First-principles data

alpha-gallium nitride, vacancy–vacancy complex (V_Ga–V_N), charge +1, spin 1/2, about C1 symmetry, nucleus: Ga with 4 N at 1.94 to 1.95 Å, 3.5 Å from the atom with the most spin by PBEsol on HSE06 geometries → ⁶⁹Ga nuclear quadrupole coupling eQV_zz/h -2.44 MHz, local spin population from Voronoi analysis -0.001 electrons
β-gallium oxide (C2/m, #12), magnesium–vacancy complex (Mg_Ga–V_O), charge 0, spin 1/2, on the O site with 3 Ga at a mean 1.91 Å and the Ga site with 6 O at a mean 2.00 Å, about C1 symmetry, nucleus: Ga with 5 O at 1.91 to 1.98 Å, 3.52 Å from the atom with the most spin by r²SCAN on HSE06 geometries (remark: this charge is never the stable one) → ⁶⁹Ga nuclear quadrupole coupling eQV_zz/h 29.6 MHz, local spin population from Voronoi analysis 0.063 electrons
InGaZnO4 (IGZO) (P2/m, #10), gallium–vacancy complex (Ga_Zn–V_In), Ga and Zn ordered in rows, charge -1, spin 1/2, on the In site with 6 O at a mean 2.19 Å, about Cs symmetry, nucleus: Ga with 5 O at 1.87 to 2.17 Å, 3.7 Å from the atom with the most spin, mean of 2 alike by r²SCAN on HSE06 geometries → ⁶⁹Ga nuclear quadrupole coupling eQV_zz/h 9.00 MHz, local spin population from Voronoi analysis -0.001 electrons